Calculated properties

With SevenNet-0 (machine-learned potential), we obtain for AlCdInO₄ in R3m, rhombohedral a C44 of 24.61 GPa, a Poisson's ratio (Voigt–Reuss–Hill average) of 0.390, a longitudinal wave velocity of the polycrystalline aggregate of 5.701 km/s, a polycrystalline shear wave velocity of 2.426 km/s and a Debye temperature derived from elastic moduli of 349.6 K.
Calculations on LaSc₂BO₆ in R32, rhombohedral with MACE-MPA-0 (machine-learned potential) yield a C44 of 25.40 GPa, a Poisson's ratio (Voigt–Reuss–Hill average) of 0.347, a longitudinal wave velocity of the polycrystalline aggregate of 6.091 km/s, a polycrystalline shear wave velocity of 2.949 km/s and a Debye temperature derived from elastic moduli of 427.5 K.